Compound & Space group & Functional & Remark & Result \\
\hline
LiMgPt2 & #225 & r²SCAN with the RPA's correction & - & RPA-corrected average energy of a set of vacancies 1.31 eV \\
BiGeTe3 & #12 & r²SCAN+rVV10 & - & shear modulus 12 GPa; Young's modulus E 30 GPa \\
calcium magnesium orthosilicate olivine & - & HSE06 & - & computed Eg 6.5 eV \\
HgSbAs & #160 & r²SCAN+D4 & - & computed Eg 0.0 eV \\
Al8Sb2Te9 & #4 & r2SCAN & - & heat of formation -0.5 eV atom⁻¹ \\
Hf11Au6N6 & #59 & r2SCAN & - & Young's modulus E 233 GPa \\
Y3Pt4(3-2-12) surface & #148 & r2SCAN & - & specific surface energy 1.4 J/m2 \\
ZnGa23Nb5PO48 & #1 & r2SCAN & the magnetic order is undecided & max. atomic moment 0.40 μ_B; magnetisation μ0M 0.01 T; FM stabilisation energy against the most favourable competing order 0.0 meV per magnetic atom \\
CsRbS & Pnma & HSE06 & - & computed Eg (direct) 3.28 eV; computed band gap in the presence of spin-orbit coupling 3.27 eV \\
Zn3WO6 & #15 & r²SCAN+rVV10 & - & density ρ 7.04 g/cc; formation energy ΔEcp relative to the most competing phases 85 meV/atom; cohesive energy Ec 4.95 eV atom⁻¹ \\
Zr3Mo2Si3C & #193 & r2SCAN & - & shear modulus 122 GPa; Young's modulus E 302 GPa \\
PrNiRhAs2(112) surface & #129 & RPBE & - & non-dissociative CO2 adsorption energy with the RPBE functional -0.55 eV \\